First-principles data

Task: estimate the HSE06+D3(BJ) result for GeS2 [P42/nmc].
Answer: calculated electronic band gap 2.36 eV
Experimentally, GeS2 (amorphous) has an optical gap of 3.07 eV (298 K, Tauc gap).

Q: What does WC give for BaCaCdSb2 [Cmc21, #36]?
A: The average electron effective mass is 0.25 m_0.

Q: What does SOGGA give for a neutral vacant Au site (8-fold site) in BaAu4In6 [P-6m2, #187] (33-atom cell, from the pure elements) (remark: doubtful: it includes the strain energy of another functional's geometry)?
A: The defect formation enthalpy ΔH_f is 1.08 eV.

Task: estimate the DFT (PBEsol) result for Cu2SiSeTe2 [Cmc21, #36].
Answer: ΔH_f -0.10 eV per atom

Task: estimate the PET-OMat-S (machine-learned potential) result for Ag2ZnCl4 [I-4].
Answer: ΔH_f -0.92 eV per atom

Q: What does r²SCAN+SOC give for PdCuSn (001) [I4/mmm, #139] (6.8 Å film) (remark: doubtful)?
A: The E_vac − E_F is 4.57 eV.

Task: estimate the hybrid DFT (HSE06) result for NbCoAl [I4mm, #107].
Answer: mean density of states in a window of roughly ±0.4 eV centred on E_F 0.341 states/eV per atom, spin polarization near the Fermi level -9.65 % and maximum spin magnetic moment on a single atom 1.728 μ_B

Task: estimate the r²SCAN+SOC result for Zr2GaC (11-20) [R3m, #160] (4.9 Å film) (remark: doubtful: it includes the strain energy of another functional's geometry).
Answer: γ_surf 2.02 J m⁻²

Q: What does DFT (r2SCAN) give for a Na-for-Li substitution in lithium peroxide [P42/mnm, #136] (1 in 16)?
A: The ΔE_sub is 1.02 eV.

Task: estimate the vdW-DF2 result for the (010) surface of Hf2TiN [Immm] (6.1 Å film).
Answer: E_vac − E_F 3.02 eV

Task: estimate the hybrid DFT (HSE06) result for Rh3Ga2S2 [R-3m, #166].
Answer: bulk elastic modulus 125 GPa

Q: What does hybrid DFT (HSE06) give for Zr5AlPb2 (101) [I4/mcm, #140] (12.3 Å film)?
A: The E_vac − E_F is 3.57 eV.

Q: What does hybrid DFT (HSE06) give for W substituting for Nb in 2H-NbSe2 [P63/mmc] (1 in 8)?
A: The mean density of states in a window of roughly ±0.4 eV centred on E_F is 0.479 states/eV per atom.

Q: What does PBEsol+SOC give for Ru7Rh2Ni [P3m1, #156]?
A: The mean density of states in a window of roughly ±0.4 eV centred on E_F is 1.030 states/eV per atom.

Task: estimate the WC result for Ti3VO8 [Immm, #71].
Answer: calculated electronic band gap 0.00 eV

Task: estimate the hybrid DFT (HSE06) result for the (010) surface of Pb3SnSSe3 [Cm] (4.2 Å film).
Answer: average nearest-neighbour interatomic distance 2.737 Å, slab thickness between the outermost nuclei 2.325 Å and smallest interatomic separation 2.664 Å